Simulation summary

SnO2(110) (rutile), hydroxylated, with 4.7 terminal OH/nm² and 4.7 bridging OH/nm², surface O atom (bonded to H and Sn, and to In of the adsorbate; donating an H bond to O; 0.1 Å above the adsorbate-free surface's top heavy atom) beside the adsorbed product of the step O-H* + InMe3 → O-InMe2* + CH4, adsorbed at an areal density of 0.78/nm²
functional: PBEsol ΔSCF on r²SCAN+rVV10 geometries
remark: its lab check passed, but had no case like this; the product may have lower forms
core-level O 1s binding energy (from the vacuum level of the adsorbate-free surface, calibrated to one measured line): 536.98 eV
core-level O 1s binding-energy shift (relative to the substrate's own line): 1.04 eV

amorphous In-Ga mixed oxide with a molar In-to-Ga ratio of 3:1, In atom (bonded to 6 O at 2.10 to 2.28 Å), pristine, quenched model 5
functional: r²SCAN
remark: such values missed their lab check, which had only other elements; a learned potential made the glass
quadrupole coupling C_Q of ¹¹⁵In: -193 MHz
field-gradient asymmetry η: 0.41

hydroxylated α-Al2O3(0001) (15.3 bridging OH/nm²), O atom (in C6H14O3V; bonded to V; accepting an H bond from O) of the adsorbed product of the step O-H* + VO(OiPr)3 → O-VO(OiPr)2* + iPrOH, adsorbed at an areal density of 0.73/nm²
functional: HSE06 ΔSCF on r²SCAN+rVV10 geometries
remark: not checked against measurements; the product may have lower forms; less sure, as electrons probably drifted into a level that the hole pulls down
core-level O 1s binding-energy shift (relative to O bonded to V in gaseous VO(OiPr)3): -1.16 eV

HfZrO4 [Pc], Mn on Hf's site, polar orthorhombic phase, Hf and Zr in alternate (001) planes, charge -1, spin 2, about C1 symmetry, nucleus: O with 2 Zr at 2.07 to 2.17 Å, 1 Hf at 2.15 Å and 1 Mn at 2.44 Å, 2.44 Å from the atom with the most spin
functional: HSE
net p spin on the atom (in its PAW sphere): 0.024 electrons

five-coordinate site of GaF3(01-12), reaction Ga(dmae)2* + F* → Ga vacancy + GaF(dmae)2(g) (dmae = 2-dimethylaminoethoxide) at a top Ga atom (originally bonded to 5 F), in-plane supercell area: 2.01 nm2
functional: r²SCAN+rVV10
remark: not checked against measurements; a state may be metastable
desorption energy of the etch product: 5.93 eV

protonolysis reaction TiBr3Cl(g) + HCl(g) → TiBr2Cl2(g) + HBr(g)
functional: transition-state theory with Eckart tunneling on ωB97M-V//ωB97X-D3(BJ)
remark: this method missed its lab check on rates
log10 of the rate constant in cm³ molecule⁻¹ s⁻¹ (100 °C, high-pressure limit): -21.5
log10 of the rate constant in cm³ molecule⁻¹ s⁻¹ (200 °C, high-pressure limit): -19.6
log10 of the rate constant in cm³ molecule⁻¹ s⁻¹ (300 °C, high-pressure limit): -18.3
log10 of the rate constant in cm³ molecule⁻¹ s⁻¹ (400 °C, high-pressure limit): -17.3

gaseous TaFCl3, name: trichlorofluorotantalum
functional: binary-encounter-Bethe (BEB) theory on G0W0 levels//ωB97X-D3(BJ)
remark: not checked against measurements
electron-impact ionization rate coefficient (Maxwellian electrons, kT = 2 eV): 3.8e-16 m³/s
electron-impact ionization rate coefficient (Maxwellian electrons, kT = 3 eV): 3e-15 m³/s
electron-impact ionization rate coefficient (Maxwellian electrons, kT = 5 eV): 2e-14 m³/s
electron-impact ionization rate coefficient (Maxwellian electrons, kT = 10 eV): 1.1e-13 m³/s

ordered Ga0.5Al0.5Sb [#115], In substituting for Ga, chemically ordered alloy
functional: r²SCAN+rVV10
Bader charge of the In atom (defect charge 0): 0.52 e